Computed values

According to WC, CoNi2Si3 (P4/mmm, no. 123) has a density of states within about 0.2 eV of the Fermi level of 0.438 states/eV per atom.